First-principles data

Within DD-r²SCANH, BiSbTe5 (Cm) (-3% uniaxial strain along [010]) is found to have a calculated energy gap of 0.83 eV.

Within LDA, PdF4 (palladium(IV) fluoride) (Fdd2) (+1.6% biaxial strain in the (001) plane) is found to have a calculated energy gap of 0.77 eV.